| Crystal | Case | Theory | Remark | Mean electrostatic potential at layer 2's atoms minus layer 1's (from the bottom) [mV] | Electron transfer upward from layer 1 to layer 2 [×10¹² cm⁻²] | Mean electrostatic potential at layer 3's atoms minus layer 2's (from the bottom) [mV] | Electron transfer upward from layer 2 to layer 3 [×10¹² cm⁻²] | Mean electrostatic potential at layer 4's atoms minus layer 3's (from the bottom) [mV] | Electron transfer upward from layer 3 to layer 4 [×10¹² cm⁻²] |
|---|---|---|---|---|---|---|---|---|---|
| AbA-BcB-AbA-BaB-AcA-stacked 5-layer WSe₂ | atomic planes listed from the bottom, A/B/C for anions and a/b/c for cations | r²SCAN+rVV10 | not checked against measurements | -38.7 | 1.35 | 46.9 | -1.47 | -0.2 | 0.00 |